Simulation summary

Tl2ReBr2Cl4 (I4/mmm) by r²SCAN+rVV10 shifted to the HSE06 gap => E$_{onset}$ (direct absorption, α = 1/μm) 2.92 eV, theoretical blueshift of the absorption onset from the bandgap 0.23 eV, E$_{onset}$ (direct absorption, α = 10/μm) 2.99 eV, direct-transition absorption coefficient α(589 nm) 0.00 per μm, ideal solar cell efficiency for a 0.5 μm thick absorber with direct absorption only 3.5 %
C$_{10}$H$_{10}$N$_{2}$O$_{3}$ (P-1) by r²SCAN+rVV10 shifted to the HSE06 gap => E$_{onset}$ (direct absorption, α = 1/μm) 3.21 eV, theoretical blueshift of the absorption onset from the bandgap 0.16 eV, E$_{onset}$ (direct absorption, α = 10/μm) 3.25 eV, direct-transition absorption coefficient α(589 nm) 0.00 per μm, ideal solar cell efficiency for a 0.5 μm thick absorber with direct absorption only 2.6 %
BaMo$_{3}$O$_{10}$ (P2$_{1}$/c) by r²SCAN shifted to the HSE06 gap => E$_{onset}$ (direct absorption, α = 1/μm) 3.95 eV, theoretical blueshift of the absorption onset from the bandgap 0.19 eV, E$_{onset}$ (direct absorption, α = 10/μm) 4.51 eV, direct-transition absorption coefficient α(589 nm) 0.00 per μm, ideal solar cell efficiency for a 0.5 μm thick absorber with direct absorption only 0.1 %
KLiHfO$_{3}$ (Cmcm) by r²SCAN shifted to the HSE06 gap => E$_{onset}$ (direct absorption, α = 1/μm) 6.17 eV, theoretical blueshift of the absorption onset from the bandgap 0.36 eV, E$_{onset}$ (direct absorption, α = 10/μm) 6.42 eV, direct-transition absorption coefficient α(589 nm) 0.00 per μm, ideal solar cell efficiency for a 0.5 μm thick absorber with direct absorption only 0.0 %
C$_{11}$H$_{12}$N$_{4}$ (P-1) by r²SCAN+rVV10 shifted to the HSE06 gap => E$_{onset}$ (direct absorption, α = 1/μm) 3.00 eV, theoretical blueshift of the absorption onset from the bandgap 0.03 eV, E$_{onset}$ (direct absorption, α = 10/μm) 3.15 eV, direct-transition absorption coefficient α(589 nm) 0.00 per μm, ideal solar cell efficiency for a 0.5 μm thick absorber with direct absorption only 4.5 %
CaCeGeO$_{5}$ (C2/c) by r²SCAN shifted to the HSE06 gap => E$_{onset}$ (direct absorption, α = 1/μm) 4.51 eV, theoretical blueshift of the absorption onset from the bandgap 0.25 eV, E$_{onset}$ (direct absorption, α = 10/μm) 4.73 eV, direct-transition absorption coefficient α(589 nm) 0.00 per μm, ideal solar cell efficiency for a 0.5 μm thick absorber with direct absorption only 0.0 %
C$_{16}$H$_{12}$N$_{2}$ (P2$_{1}$/c) by r²SCAN+rVV10 shifted to the HSE06 gap => E$_{onset}$ (direct absorption, α = 1/μm) 4.53 eV, theoretical blueshift of the absorption onset from the bandgap 0.05 eV, E$_{onset}$ (direct absorption, α = 10/μm) 4.53 eV, direct-transition absorption coefficient α(589 nm) 0.00 per μm, ideal solar cell efficiency for a 0.5 μm thick absorber with direct absorption only 0.0 %
CmCO (C2/m) by r²SCAN shifted to the HSE06 gap => E$_{onset}$ (direct absorption, α = 1/μm) 3.94 eV, theoretical blueshift of the absorption onset from the bandgap 0.27 eV, E$_{onset}$ (direct absorption, α = 10/μm) 4.39 eV, direct-transition absorption coefficient α(589 nm) 0.00 per μm, ideal solar cell efficiency for a 0.5 μm thick absorber with direct absorption only 0.1 %